Relaxed structures from a DFT study of Ti on Si's site at the Si core of the 90° Shockley partial in SiC (F-43m)

They can include metastable forms and reference structures, such as a clean host or a free molecule. Learned potentials proposed many of the starting structures, and made any amorphous part.

The defect in the dipole's cell (C288Si287Ti, charge +1, net moment 1 μB), relaxed in r2SCAN:
576
Lattice="15.0888 -15.1411 0.0158 16.9147 15.1411 -0.0209 0 0 12.3218" pbc="T T T"
C 8.44 -7.882 0.015
C 13.822 -7.879 0.006
Si 15.609 -7.256 0.007
C 15.64 -5.363 0.009
C 20.927 -5.388 0.01
Si 22.699 -4.788 0.027
Si 6.59 -4.709 0.009
Si 17.431 -4.74 0.007
C 22.75 -2.903 0.027
C 27.844 -2.912 0.006
C 17.533 -2.848 0.006
Si 8.295 -2.158 0.006
Si 14.017 -2.193 0.003
C 7.824 -0.332 0.02
C 14.271 -0.304 0.008
Si 16.093 0.329 -0.003
C 16.282 2.214 0.006
C 27.273 2.161 0.002
C 11.098 2.377 0.021
Si 18.087 2.843 0
Si 12.85 2.927 0.021
C 18.157 4.733 0.004
C 23.551 4.68 0.028
C 12.879 4.782 0.016
Si 25.353 5.329 0.003
Si 9.35 5.401 0.003
Si 14.642 5.391 0.01
Si 19.953 5.352 0.006
C 9.343 7.249 0.007
C 19.965 7.249 0.002
C 14.64 7.264 0.009
Si 11.106 7.862 0.027
Si 16.404 7.893 0.001
Si 21.753 7.88 0.005
C 16.362 9.779 -0.005
C 21.724 9.782 -0.007
Si 12.827 10.362 0.007
Si 18.125 10.41 -0.009
Si 23.548 2.754 0.065
C 11.081 9.722 0.051
Si 24.521 -2.322 0.171
Si 10.947 0.551 0.182
C 25.056 -0.498 0.605
C 26.591 -0.49 1.313
Si 8.773 0.52 1.295
C 13.061 -12.931 1.539
Si 14.825 -12.296 1.539
C 14.745 -10.405 1.543
C 20.041 -10.373 1.527
Si 11.132 -9.799 1.548
Si 16.514 -9.776 1.541
C 11.126 -7.875 1.544
C 16.494 -7.888 1.545
C 21.78 -7.885 1.543
Si 18.266 -7.261 1.544
Si 12.926 -7.248 1.547
C 18.291 -5.376 1.547
C 7.544 -5.302 1.546
C 12.954 -5.341 1.547
Si 20.066 -4.759 1.549
Si 9.359 -4.67 1.521
Si 14.765 -4.728 1.549
C 20.146 -2.874 1.544
C 3.82 -2.818 1.548
C 9.408 -2.746 1.475
Si 11.318 -2.156 1.54
Si 16.689 -2.207 1.544
C 22.17 -0.385 1.492
C 16.925 -0.319 1.532
Si 3.486 0.34 1.54
Si 18.76 0.309 1.503
Si 30.182 0.315 1.498
C 3.273 2.225 1.52
C 18.962 2.197 1.533
C 8.464 2.332 1.504
Si 26.274 2.728 1.549
Si 20.799 2.802 1.536
Si 4.994 2.9 1.507
C 15.5 4.741 1.549
C 20.848 4.706 1.544
C 26.246 4.668 1.537
Si 6.703 5.401 1.514
Si 17.281 5.37 1.545
C 22.666 7.248 1.548
C 17.291 7.26 1.542
Si 19.071 7.89 1.54
C 13.713 9.755 1.55
C 19.038 9.785 1.533
Si 15.462 10.4 1.536
Si 20.816 10.427 1.532
C 15.37 12.285 1.52
Si 17.109 12.932 1.515
C 16.903 14.824 1.495
Si 23.547 -7.289 1.558
Si 7.541 -7.237 1.558
C 23.541 -5.443 1.564
Si 25.29 -4.833 1.629
C 14.863 -2.831 1.55
Si 21.922 -2.275 1.557
Si 26.963 -2.325 1.554
Si 5.598 -2.142 1.556
C 5.324 -0.256 1.572
C 11.737 -0.294 1.611
Si 13.498 0.341 1.573
C 13.656 2.227 1.555
Si 15.436 2.856 1.551
Si 10.213 2.966 1.556
C 10.228 4.806 1.553
Si 22.656 5.325 1.567
Si 11.997 5.395 1.556
C 11.991 7.252 1.563
Si 13.75 7.881 1.551
C 25.261 -2.991 1.717
C 24.387 2.107 1.656
Si 23.92 0.232 1.87
C 9.13 -0.282 2.949
Si 8.593 -2.109 3.042
C 29.283 -0.332 3
Si 21.34 0.266 3.021
Si 27.405 0.268 2.958
Si 7.577 2.966 3.036
C 15.722 -12.926 3.08
Si 17.472 -12.289 3.081
C 12.053 -10.415 3.086
C 17.402 -10.405 3.083
Si 13.838 -9.779 3.084
Si 19.156 -9.766 3.08
C 8.441 -7.886 3.095
C 13.821 -7.881 3.087
C 19.135 -7.894 3.085
Si 15.609 -7.258 3.086
Si 20.897 -7.277 3.086
Si 10.233 -7.231 3.087
C 15.639 -5.364 3.088
C 20.903 -5.42 3.09
C 10.25 -5.303 3.08
Si 22.668 -4.845 3.097
Si 12.072 -4.702 3.094
Si 17.429 -4.742 3.088
Si 6.646 -4.642 3.089
C 22.673 -3.02 3.093
C 17.527 -2.852 3.085
C 27.846 -2.899 3.1
C 12.152 -2.798 3.107
C 6.643 -2.668 3.081
Si 2.859 -2.201 3.076
Si 14.014 -2.191 3.1
Si 19.322 -2.229 3.082
C 2.619 -0.31 3.061
C 14.28 -0.305 3.123
C 19.542 -0.34 3.06
Si 0.823 0.323 3.055
Si 16.1 0.325 3.094
Si 10.876 0.357 3.136
C 11.027 2.243 3.081
C 16.288 2.211 3.087
C 21.661 2.154 3.098
C 27.249 2.167 3.061
C 5.829 2.353 3.06
Si 18.092 2.84 3.079
Si 29.039 2.823 3.055
Si 12.8 2.865 3.092
C 12.852 4.741 3.092
C 18.161 4.733 3.082
C 23.548 4.679 3.128
C 7.584 4.811 3.054
Si 25.354 5.326 3.085
Si 9.345 5.409 3.087
Si 14.624 5.369 3.088
Si 19.959 5.356 3.083
C 14.63 7.248 3.088
C 9.34 7.258 3.09
C 19.976 7.262 3.079
Si 11.108 7.855 3.108
Si 16.397 7.885 3.082
Si 21.77 7.901 3.083
C 11.09 9.704 3.133
C 16.357 9.771 3.075
C 21.759 9.826 3.071
Si 12.825 10.364 3.095
Si 18.12 10.405 3.07
C 18.02 12.294 3.057
Si 14.463 12.92 3.051
Si 6.012 0.502 3.175
Si 23.537 2.755 3.185
Si 24.354 -2.346 3.269
C 23.842 -0.513 3.733
Si 8.102 0.525 4.251
C 22.302 -0.504 4.407
C 26.735 -0.377 4.544
C 13.044 -12.934 4.617
Si 14.815 -12.3 4.621
C 14.739 -10.407 4.626
C 20.036 -10.37 4.632
Si 11.151 -9.777 4.63
Si 16.51 -9.778 4.626
C 11.136 -7.865 4.629
C 16.49 -7.89 4.628
C 21.78 -7.88 4.629
Si 18.263 -7.264 4.629
Si 23.547 -7.278 4.644
Si 7.54 -7.237 4.634
Si 12.932 -7.244 4.629
C 18.286 -5.383 4.63
C 23.543 -5.426 4.649
C 7.543 -5.304 4.629
C 12.962 -5.343 4.632
Si 20.06 -4.774 4.629
Si 9.353 -4.662 4.631
Si 14.769 -4.73 4.631
C 20.131 -2.898 4.626
C 3.799 -2.837 4.611
C 14.872 -2.838 4.635
C 9.391 -2.734 4.636
Si 21.904 -2.331 4.615
Si 26.958 -2.269 4.63
Si 16.692 -2.208 4.628
Si 5.563 -2.15 4.609
C 5.157 -0.287 4.631
C 16.933 -0.321 4.626
Si 3.411 0.33 4.619
Si 18.742 0.312 4.607
Si 30.153 0.312 4.562
C 3.26 2.224 4.612
C 13.638 2.224 4.634
C 18.952 2.201 4.621
C 8.442 2.329 4.556
Si 15.428 2.85 4.626
Si 20.78 2.816 4.623
Si 26.344 2.807 4.635
Si 4.983 2.904 4.614
Si 10.194 2.907 4.612
C 15.495 4.735 4.627
C 20.842 4.717 4.627
C 26.282 4.712 4.62
C 10.22 4.769 4.62
Si 22.649 5.337 4.648
Si 6.701 5.403 4.604
Si 11.986 5.377 4.634
Si 17.278 5.365 4.622
C 11.987 7.239 4.643
C 17.288 7.254 4.621
C 22.663 7.255 4.628
Si 13.747 7.871 4.63
Si 19.068 7.883 4.619
C 13.713 9.744 4.628
C 19.032 9.776 4.61
Si 15.458 10.398 4.614
Si 20.808 10.417 4.608
C 15.364 12.287 4.597
Si 17.102 12.931 4.592
C 16.885 14.824 4.568
Si 25.299 -4.821 4.686
C 25.276 -2.971 4.741
Si 11.28 -2.152 4.667
C 11.569 -0.267 4.732
Si 13.432 0.346 4.667
C 24.561 2.142 4.74
Si 24.99 0.26 4.952
C 7.811 -0.266 5.925
Si 8.294 -2.114 6.09
C 19.63 -0.343 6.107
C 29.364 -0.336 6.12
Si 0.806 0.319 6.148
Si 6.03 0.344 6.128
Si 21.513 0.257 6.051
Si 27.569 0.266 6.078
C 5.886 2.24 6.131
C 21.692 2.154 6.139
Si 7.596 2.933 6.11
C 7.585 4.787 6.135
Si 18.118 10.403 6.148
C 18.016 12.292 6.135
Si 14.468 12.91 6.139
C 15.718 -12.928 6.164
Si 17.471 -12.292 6.168
C 12.057 -10.41 6.171
C 17.403 -10.404 6.169
Si 13.84 -9.777 6.17
Si 19.159 -9.761 6.172
C 8.44 -7.883 6.175
C 13.822 -7.879 6.171
C 19.143 -7.884 6.172
Si 15.609 -7.256 6.17
Si 20.91 -7.264 6.173
Si 10.233 -7.231 6.171
C 15.64 -5.363 6.173
C 20.927 -5.389 6.175
C 10.254 -5.306 6.168
Si 22.698 -4.788 6.188
Si 6.59 -4.702 6.163
Si 12.077 -4.707 6.175
Si 17.431 -4.74 6.17
C 22.75 -2.902 6.188
C 27.843 -2.913 6.167
C 6.511 -2.81 6.15
C 12.167 -2.811 6.187
C 17.532 -2.848 6.169
Si 2.854 -2.206 6.154
Si 14.02 -2.195 6.178
Si 19.334 -2.226 6.158
C 2.603 -0.317 6.163
C 14.294 -0.311 6.175
Si 16.098 0.324 6.159
C 16.284 2.211 6.164
C 27.273 2.16 6.164
C 11.059 2.327 6.171
Si 18.087 2.842 6.159
Si 23.548 2.754 6.225
Si 29.049 2.832 6.151
Si 12.821 2.896 6.17
C 18.156 4.731 6.163
C 23.551 4.679 6.188
C 12.865 4.761 6.174
Si 25.353 5.329 6.163
Si 9.346 5.397 6.154
Si 14.631 5.379 6.168
Si 19.953 5.351 6.166
C 9.341 7.247 6.162
C 19.964 7.248 6.162
C 14.633 7.255 6.169
Si 11.104 7.86 6.184
Si 16.398 7.886 6.161
Si 21.753 7.88 6.164
C 11.079 9.72 6.21
C 16.356 9.772 6.154
C 21.723 9.782 6.151
Si 12.825 10.36 6.167
Si 24.521 -2.322 6.332
Si 10.865 0.486 6.336
C 25.056 -0.498 6.765
Si 8.696 0.49 7.393
C 26.591 -0.49 7.474
C 8.476 2.334 7.63
C 13.059 -12.933 7.704
Si 14.823 -12.297 7.706
C 14.743 -10.406 7.708
C 20.051 -10.403 7.704
Si 11.132 -9.8 7.712
Si 16.513 -9.777 7.708
C 11.126 -7.876 7.711
C 16.493 -7.888 7.709
C 21.783 -7.9 7.711
Si 18.265 -7.26 7.711
Si 23.547 -7.294 7.718
Si 7.54 -7.238 7.714
Si 12.927 -7.25 7.712
C 18.291 -5.376 7.71
C 23.541 -5.447 7.725
C 7.534 -5.306 7.704
C 12.957 -5.344 7.717
Si 20.067 -4.76 7.713
Si 14.767 -4.729 7.715
Si 9.338 -4.633 7.687
C 20.147 -2.875 7.706
C 3.788 -2.842 7.697
C 14.868 -2.833 7.72
C 9.347 -2.654 7.657
Si 21.922 -2.275 7.718
Si 26.963 -2.326 7.715
Si 5.554 -2.19 7.691
Si 16.693 -2.207 7.708
Si 11.298 -2.139 7.716
C 22.17 -0.385 7.652
C 5.281 -0.303 7.694
C 16.932 -0.319 7.696
Si 3.468 0.324 7.692
Si 13.52 0.343 7.726
Si 18.763 0.308 7.665
Si 30.178 0.313 7.667
C 3.285 2.214 7.688
C 13.659 2.23 7.71
C 18.963 2.196 7.693
Si 26.273 2.728 7.711
Si 20.799 2.8 7.696
Si 5.024 2.859 7.681
Si 15.44 2.857 7.704
Si 10.207 2.978 7.682
C 15.5 4.74 7.707
C 20.847 4.704 7.704
C 26.246 4.668 7.698
C 10.228 4.815 7.704
Si 22.655 5.322 7.726
Si 6.711 5.379 7.686
Si 11.997 5.399 7.709
Si 17.28 5.368 7.703
C 22.663 7.244 7.707
C 11.991 7.255 7.721
C 17.287 7.256 7.702
Si 13.75 7.882 7.71
Si 19.065 7.881 7.699
C 13.712 9.755 7.71
C 19.025 9.774 7.691
Si 15.46 10.398 7.695
Si 20.799 10.407 7.687
C 15.367 12.283 7.681
Si 17.105 12.929 7.677
C 16.894 14.821 7.671
Si 25.289 -4.835 7.789
C 11.762 -0.292 7.758
C 24.387 2.107 7.817
C 25.261 -2.992 7.877
Si 23.92 0.232 8.03
C 7.989 -0.248 9.007
Si 27.403 0.267 9.121
C 15.73 -12.929 9.243
Si 17.484 -12.296 9.243
C 12.053 -10.417 9.248
C 17.406 -10.412 9.246
Si 13.837 -9.781 9.247
Si 19.163 -9.78 9.243
C 13.822 -7.883 9.249
C 19.138 -7.903 9.247
Si 15.609 -7.259 9.249
Si 20.9 -7.285 9.249
Si 10.227 -7.223 9.247
C 10.24 -5.277 9.238
Si 6.596 -4.7 9.243
Si 17.431 -4.741 9.249
C 17.53 -2.851 9.248
C 6.527 -2.799 9.231
Si 2.859 -2.21 9.238
Si 19.324 -2.228 9.243
Si 8.316 -2.109 9.165
C 2.642 -0.319 9.232
C 19.544 -0.339 9.223
C 29.281 -0.333 9.166
Si 0.835 0.319 9.223
Si 21.341 0.266 9.182
Si 6.152 0.359 9.204
Si 11.024 0.515 9.214
C 5.918 2.234 9.217
C 16.288 2.214 9.245
C 27.248 2.166 9.223
C 11.073 2.35 9.23
Si 18.093 2.839 9.238
Si 29.038 2.822 9.217
Si 7.638 2.889 9.201
Si 12.843 2.917 9.24
C 18.159 4.73 9.242
C 7.602 4.761 9.225
Si 19.955 5.349 9.244
Si 25.353 5.326 9.245
Si 9.348 5.404 9.242
Si 14.638 5.386 9.247
C 19.966 7.248 9.24
C 14.635 7.259 9.249
Si 16.4 7.889 9.242
Si 21.755 7.88 9.243
C 16.357 9.774 9.236
C 21.726 9.786 9.23
Si 18.118 10.404 9.23
C 18.02 12.292 9.219
Si 14.464 12.92 9.213
C 8.438 -7.883 9.255
C 15.642 -5.366 9.251
C 20.904 -5.426 9.252
Si 22.668 -4.848 9.258
Si 12.069 -4.696 9.255
C 22.674 -3.022 9.254
C 27.846 -2.899 9.262
C 12.143 -2.789 9.27
Si 14.015 -2.188 9.262
C 14.287 -0.301 9.286
Si 16.111 0.328 9.255
C 21.66 2.153 9.259
Si 23.536 2.755 9.346
C 23.547 4.679 9.288
C 12.87 4.776 9.25
C 9.34 7.254 9.25
Si 11.109 7.855 9.267
C 11.089 9.705 9.293
Si 12.825 10.364 9.256
Si 24.354 -2.347 9.43
C 23.842 -0.514 9.894
C 22.303 -0.505 10.569
C 26.734 -0.378 10.706
Ti 8.919 0.3 10.729
Si 30.158 0.311 10.724
C 16.896 14.823 10.732
C 13.047 -12.936 10.778
Si 14.819 -12.301 10.78
C 14.74 -10.409 10.786
C 20.055 -10.401 10.779
Si 11.15 -9.777 10.788
Si 16.511 -9.78 10.784
C 11.136 -7.863 10.783
C 16.491 -7.891 10.788
C 21.785 -7.895 10.788
Si 18.263 -7.265 10.785
Si 23.548 -7.283 10.805
Si 7.538 -7.241 10.797
Si 12.933 -7.245 10.787
C 18.286 -5.383 10.789
C 23.544 -5.43 10.811
C 7.531 -5.308 10.787
C 12.963 -5.343 10.787
Si 20.06 -4.773 10.789
Si 25.299 -4.823 10.848
Si 14.771 -4.73 10.79
Si 9.329 -4.641 10.775
C 20.133 -2.898 10.786
C 3.797 -2.841 10.779
C 14.875 -2.837 10.792
C 9.321 -2.639 10.76
Si 21.905 -2.332 10.776
Si 26.958 -2.269 10.792
Si 5.564 -2.189 10.774
Si 16.695 -2.207 10.789
Si 11.252 -2.144 10.802
C 5.314 -0.3 10.753
C 16.934 -0.32 10.79
Si 3.496 0.325 10.758
Si 18.744 0.312 10.769
Si 13.457 0.381 10.812
C 3.294 2.214 10.762
C 13.646 2.248 10.792
C 18.95 2.202 10.782
C 8.506 2.282 10.756
Si 20.779 2.815 10.784
Si 26.343 2.808 10.796
Si 5.031 2.86 10.757
Si 15.442 2.861 10.786
Si 10.234 2.956 10.788
C 15.5 4.744 10.788
C 20.84 4.715 10.789
C 26.281 4.713 10.781
C 10.233 4.799 10.785
Si 22.648 5.334 10.81
Si 6.715 5.383 10.762
Si 12.003 5.396 10.797
Si 17.282 5.368 10.784
C 11.992 7.252 10.806
C 17.289 7.257 10.782
C 22.66 7.251 10.789
Si 13.753 7.88 10.791
Si 19.068 7.881 10.78
C 13.716 9.75 10.79
C 19.029 9.775 10.772
Si 15.462 10.402 10.776
Si 20.803 10.407 10.77
C 15.369 12.29 10.76
Si 17.109 12.932 10.756
C 25.276 -2.972 10.902
C 11.504 -0.232 10.86
C 24.561 2.142 10.901
Si 24.989 0.259 11.114
Si 21.514 0.257 12.212
Si 27.57 0.266 12.238
C 15.727 -12.928 12.317
Si 17.48 -12.294 12.315
C 12.057 -10.409 12.329
C 17.407 -10.406 12.321
Si 13.84 -9.777 12.328
Si 19.162 -9.762 12.313
C 19.144 -7.884 12.322
Si 20.91 -7.262 12.326
Si 10.233 -7.232 12.32
C 10.253 -5.303 12.304
Si 12.075 -4.705 12.322
C 6.512 -2.819 12.323
C 12.162 -2.801 12.317
Si 2.875 -2.202 12.322
Si 19.335 -2.226 12.319
C 2.664 -0.311 12.308
C 19.63 -0.342 12.269
C 29.364 -0.336 12.279
Si 0.836 0.321 12.299
Si 6.093 0.362 12.309
C 5.905 2.245 12.302
C 21.692 2.154 12.301
Si 29.049 2.833 12.31
Si 7.618 2.919 12.281
C 7.595 4.778 12.301
C 18.03 12.3 12.301
Si 14.47 12.912 12.3
